First-principles data

crystal & method & unrelaxed work of separation [J/m²] & spacing [Å] & work function of the contact [eV] & change of vacuum level on adding the sheet [eV] \\
\hline
1T-TaS$_{2}$/ML SnO junction & r²SCAN+rVV10 & 0.243 & 3.47 & 5.19 & -0.304 \\
NbSe$_{2}$/ML ZrSe$_{2}$ junction & r²SCAN+rVV10 & 0.266 & 3.35 & 5.80 & -0.0886 \\